First-principles data

## ordered Hf0.5Zr0.5O2 in No. 7, Mg atom occupying a Hf lattice site (Mg_Hf), an ordered alloy, in its lowest form at each charge
DD-r2SCAN results
remark: not checked against measurements
lowest principal value of the defect elastic dipole, q = -2, Fermi energy at the valence-band maximum (expansion positive): -1.0 eV
elastic dipole tensor, middle principal component, q = -2, EF at VBM, positive if the defect expands the lattice: 5.0 eV
maximum eigenvalue of the elastic dipole tensor Pij for q = -2 and EF = E_VBM (positive = expansive): 6.6 eV

## β-Si3N4, C-O pair (C_N–O_N), in its lowest form at each charge
HSE06 results
remark: not checked against measurements
minimum principal component of the elastic dipole tensor for q = 0 (positive = expansive): -1.8 eV
middle principal value of the elastic dipole tensor Pij at q = 0 (positive = expands the crystal): 5.7 eV
largest principal value of the elastic dipole tensor in charge state 0 (positive for lattice expansion): 6.1 eV

## α-Al2O3, Cr atom occupying an Al lattice site (Cr_Al), in its lowest form at each charge
HSE06 results
remark: the supercell may bias an open shell's anisotropy; not checked against measurements
lowest principal value of the defect elastic dipole, q = -1, Fermi energy at the valence-band maximum (expansion positive): 5.4 eV
elastic dipole tensor, middle principal component, q = -1, EF at VBM, positive if the defect expands the lattice: 14.1 eV
maximum eigenvalue of the elastic dipole tensor Pij for q = -1 and EF = E_VBM (positive = expansive): 18.6 eV

## HfO2 in Pca21, interstitial H next to interstitial O, in its lowest form at each charge
DD-r2SCAN results
remark: not checked against measurements
lowest principal value of the defect elastic dipole, q = -3, Fermi energy at the valence-band maximum (expansion positive): 4.5 eV
elastic dipole tensor, middle principal component, q = -3, EF at VBM, positive if the defect expands the lattice: 19.1 eV
maximum eigenvalue of the elastic dipole tensor Pij for q = -3 and EF = E_VBM (positive = expansive): 27.2 eV